Ga5AlN4As2 in P3m1
functional: PET-OMat-S (machine-learned potential)
formation energy from the elements: -0.26 eV atom⁻¹